Formula & Functional & Remark & Energy barrier measured from the isolated adsorbed reactants [eV] \\
\hline
the reaction MoO2(CH3)Br* + H* → MoO2Br* + CH4* on Mo(321) & rev-vdW-DF2 & this method missed its lab check; only an estimate, as no saddle converged & 1.35 \\
step in which adsorbed CH₂CHCHCH₂ and adsorbed O react to give adsorbed CH₂CHCCH₂ and adsorbed OH on Ir(211) & optB88-vdW//rev-vdW-DF2 & the same calculation in rev-vdW-DF2 missed its lab check & 2.19 \\